DFT results

SG4 gives CaPb₄TeSe₄ [I4/m, No. 87] (remark: doubtful: it includes the strain energy of another functional's geometry) a mixing enthalpy with respect to I4/m CaPb₄Te₅ and I4/m CaPb₄Se₅ of 15.61 meV/atom.